DFT results

Formula, Symmetry, System, Method, Remark, Result
amorphous HfO₂ with 6.7 OH per 100 Å² of surface, -, "RuO4 adsorbed, 1.19 nm² cell", rev-vdW-DF2//r²SCAN+rVV10, not checked against measurements; a structure isn't fully relaxed; one patch of a glass that a learned potential made, "molecular adsorption energy, E(surface + molecule) − E(surface) − E(molecule) -0.65 eV"
"Mo adatom on porous free-standing graphene lacking one six-atom ring, the 6 dangling-bond edge atoms each capped by one F", -, -, rev-vdW-DF2 on r²SCAN+rVV10 geometries, "the same calculation in r2SCAN+rVV10 missed its lab check; the highest hop lies on one face, not in the crossing", "energy at the penetration transition state, referenced to the free atom -0.09 eV; energy relative to an adatom on the pristine sheet at the transition state for passing through 0.26 eV"
single Fe atom on suspended h-BN monolayer with a tetravacancy centred on one N whose 6 edge atoms are each terminated by one H, -, -, r²SCAN+rVV10, not checked against measurements, "ΔE‡ for passage through the sheet, relative to the landing site 0.74 eV"
isolated Ru atom dissolved interstitially in a-C:H (H atomic fraction 36%), -, "charge 0, mean over cells' lowest sites", r²SCAN, this method missed its lab check; the glass is a bond-switching model, nearest-neighbor distance of Ru 1.85 Å
"NH₂ on Ge(100)(2×1) with a single OH and a single H on each dimer, the OH groups aligned on one side of the row", -, "coverage 0.78 per nm², intact", r²SCAN+rVV10, "at best metastable, as a reacted form is lower in r2SCAN+rVV10; a bond of the surface opens", sum of the net atomic Bader charges over the adsorbate -0.50 e; vacuum level shift upon adsorption -0.09 eV; adsorbate spin magnetic moment from Hirshfeld partitioning (absolute value) 0.01 Bohr magnetons
RhB, P6₃/mmc, -, r²SCAN + SOC, not checked against measurements, "electron-phonon coupling parameter 0.161; transport e-ph coupling strength in the a direction, λ_tr,a 0.181; transport electron-phonon coupling constant λ_tr along c 0.156; ω_log 24.4 meV"
amorphous oxide of In and Ga in the atomic ratio 3:1, -, "In atom (bonded to 6 O at 2.11 to 2.51 Å), defect-free, quenched sample 1", r²SCAN with semicore states, "such values missed their lab check, which had only other elements; a learned potential made the glass", indium-115 quadrupolar coupling C_Q 271 MHz
cleavage of the Ge-H bond in GeH(GeH₃)₂-H (Ge cluster model) by aqueous OH⁻, -, "2 further explicit waters, etchant at 1 mol/L, an alternative to the lowest path found, direct path with no adduct", LC-ωPBE-D3(BJ)/SMD//B3LYP-D4, this method missed its lab check; ωB97M-V's barriers for Ge and SiGe are far above those from measured etch rates, maximum Gibbs energy rise from the reactants or any minimum to a later transition state at 25 °C 127.4 kJ mol⁻¹
Al(N(CH₃)₂)(Cp)* decomposition to Al(Cp)* and N(CH₃)₂* on NiAl(110) (Al/Ni-terminated), -, -, harmonic transition-state theory on r²SCAN+rVV10//rev-vdW-DF2, the same calculation in rev-vdW-DF2 missed its lab check on barriers, "decadic logarithm of the forward rate coefficient in s⁻¹ at 200 °C 5.3; decadic logarithm of the forward rate coefficient in s⁻¹ at 300 °C 6.6; decadic logarithm of the forward rate coefficient in s⁻¹ at 400 °C 7.6; log10(k_rev/s⁻¹) at 300 °C, per site at unit coverages 9.2"
a single Cu adatom on Cu(110), -, -, transition-state theory on r²SCAN+rVV10, this method missed its lab check on barriers, per-path rate constant for hopping in the lowest-barrier direction at 25 °C 1.3e+07 s⁻¹; per-path rate constant for hopping in the lowest-barrier direction at 100 °C 1.5e+08 s⁻¹; per-path rate constant for hopping in the lowest-barrier direction at 250 °C 2.4e+09 s⁻¹; per-path rate constant for hopping in the lowest-barrier direction at 400 °C 1.1e+10 s⁻¹
a Ge dangling bond (backed by two Si and one Ge) near the interface of SiO2 on relaxed Si0.5Ge0.5(001), -, "0.9 Å into the Si0.5Ge0.5 from interface 1, total charge +1, reaction: Ge-H + H on an anion → bare Ge + H2", HSE, one path at one site in one model; this method missed its lab check, "E(TS) − E(neutral DB) − E(H₂, gas) − E(hole at Si₀.₅Ge₀.₅ VBM) 0.84 eV; energy of the final state with respect to the bare neutral dangling bond, a free H₂ molecule and a hole at the Si₀.₅Ge₀.₅ valence band maximum 0.33 eV"
transition state of the second step of aqueous silicon–nitrogen bond cleavage by H₂SO₄ in the silicon nitride model compound Si(NH₂)₂F–NHSiH₃, -, "3 further explicit waters, etchant at 1 mol/L, its parts already together, associative path; at this point: H transfer", B3LYP-D4/C-PCM, -, d(Si–N) for the bond to the leaving group 1.701 Å; imaginary-mode frequency ν_i (magnitude) 742 cm^-1
"free-standing Hf₀.₅Zr₀.₅O₂ slab (parent phase: tetragonal P42/nmc, orientation: (100), cation layers: 8)", -, "indexed on a 3.6 × 3.6 × 5.2 Å cell, Hf and Zr in alternate planes, at +3% biaxial strain, bare", HSE06 on r²SCAN+rVV10 geometries, not checked against measurements; it may have no barrier to the lower form; only metastable; the k-mesh can miss a band edge, "electron affinity (EA) based on the bulk conduction band edge, averaged over the top and bottom surfaces 1.82 eV"
"(2×2)-O/Ru(0001) (0.25 ML, hcp hollow)", -, "C atom (in C6H5S; bonded to H and 2 C, and to O of the surface) of reacted PhSH (split into C6H5S (on O and Ru) and H (on Ru)), coverage 0.99 per nm²", PBEsol ΔSCF on r²SCAN+rVV10 geometries, not checked against measurements; other products may be lower, "core-level C 1s binding-energy shift (relative to C bonded to H and 2 C in gaseous PhSH, 1.39 and 1.40 Å from its heavy neighbours, after adding the adsorbate-free surface's work function) 0.62 eV"
gas-phase ion-pair formation e⁻ + Si(NH2)(OMe)3 → Si(NH2)(OMe)2⁺ + OCH3⁻ + e⁻, -, -, r²SCAN-D4//ωB97X-D3(BJ), not checked against measurements, thermochemical threshold E_th(0 K) 9.48 eV
fluorite-type Ga₂Pt, Fm3̄m, r2SCAN structure, r²SCAN + SOC + Boltzmann transport with a constant relaxation time, the same calculation in r2SCAN missed its lab check on Hall coefficients for a constant mean free path, "ordinary R_H at 295 K (low-field limit, negative if electron-like) 1.04 ×10⁻¹⁰ m³/C"
amorphous In2O3, -, "O atom (bonded to 4 In at 2.12 to 2.31 Å), defect-free, quenched sample 1", r²SCAN, such values missed their lab check; a learned potential made the glass, C_Q(¹⁷O) 3.47 MHz; EFG asymmetry parameter η 0.27
rock salt Al0.75Sc0.25N with Mg on 12.5% of the cation sites and compensating vacancies on 4.17% of the N sites, -, "stress-free, one quasi-random Al30Sc12Mg6N46 cell", HSE06 on r²SCAN+rVV10 geometries, the same calculation in r2SCAN+rVV10 missed its lab check, relative energy with respect to the wurtzite phase 58.4 meV per formula unit
amorphous In-Ga-Zn oxide (In:Ga:Zn = 2:3:1), -, "Ga atom (neighbours O at 1.81, 1.82, 1.86 and 2.00 Å; nearest metal Ga at 3.14 Å; 2.42 Å from the defect) at interstitial H (charge +1; as a hydroxyl; nearest metals Ga at 2.4 Å, Zn at 2.8 Å, In at 2.8 Å, In at 3.4 Å and In at 3.5 Å)", r²SCAN, such values missed their lab check; a learned potential made the glass, ⁷¹Ga quadrupole coupling constant (C_Q) 25.3 MHz; EFG asymmetry parameter η 0.14
Si-N cleavage reaction in silicon nitride wet etching by aqueous NH₂O⁻ (model cluster Si(OH)₃-NHSiH₃), -, "3 further explicit waters, etchant at 1 mol/L, associative path", LC-ωPBE-D3(BJ)/SMD//B3LYP-D4, this method missed its lab check; ωB97M-V's Si-N barriers are far below those from measured etch rates, "maximum Gibbs energy rise from the reactants or any minimum to a later transition state at 25 °C 53.0 kJ mol⁻¹; log10 k (Eyring, per bond, k in s⁻¹, 25 °C, 1 M etchant) 3.5"
"loss of one H atom from adsorbed COOH to the Ir(211) surface, leaving CO₂* and H*", -, -, optB88-vdW//rev-vdW-DF2, not checked against measurements, reaction energy with each species adsorbed separately -0.01 eV
amorphous In-Ga-Zn oxide (In:Ga:Zn = 2:1:1), -, "H atom (of a hydroxyl; nearest O at 0.980 and 1.88 Å; its O has Ga at 2.06 Å (which has 5 O), In at 2.12 Å (5 O), Zn at 2.21 Å (4 O)) at interstitial H (charge -1; as a hydroxyl; nearest metals In at 2.5 Å, Zn at 2.6 Å, Ga at 2.6 Å, In at 2.6 Å and In at 3.0 Å)", HSE06 on r²SCAN geometries, "such values missed their lab check, which had only other elements; a learned potential made the glass; it may ionize in a larger cell; metals trap two of the electrons, and in HSE06 such forms are almost never as stable as charge +1; includes a lasting rearrangement of the glass", ²H quadrupole coupling constant C_Q 0.252 MHz; EFG asymmetry parameter η 0.01
gas-phase reaction CoCp(CO)(N2) → CoCp(N2) + CO, -, -, a collision-limit estimate on r²SCAN-D4//PBE0-D3(BJ), not checked against measurements; a ground state's spin is unsure, upper limit of log10 k∞ (k∞ in s⁻¹) at 200 °C -0.3; upper limit of log10 k∞ (k∞ in s⁻¹) at 300 °C 3.0; upper limit of log10 k∞ (k∞ in s⁻¹) at 400 °C 5.3
gas-phase reaction Ni(acac)2 + NH3 → Ni(NH2)(acac) + Hacac, -, acac: acetylacetonato, ωB97M(2)//PBE0-D3(BJ), not checked against measurements; a ground state's spin is unsure, "molar enthalpy of reaction, Δ_rH_m, at 298 K 158.2 kJ mol⁻¹"